Computed values

According to derived from AMSET without the carriers' screening of phonons (r2SCAN's bands fitted to HSE06's, with spin-orbit coupling), and from the phonons' Boltzmann equation (r2SCAN+rVV10), orthorhombic Sr₂HgAs₂ (space group #36) has a peak figure of merit with holes at 600 K for the lattice scaled from 300 K of 0.46.

According to r2SCAN meta-GGA, the (001) surface of La4Al4Ge6Si12O13 (space group Immm) has a surface energy of 2.42 J/m².

According to r2SCAN+rVV10, tetragonal Cs₂PbMgTe₄ (space group #121) has a net moment of 0.00 μB per atom.

According to r2SCAN meta-GGA, a (111) slab of cubic Sr₆CBi₂ (space group #225) has a surface energy of 0.51 J/m².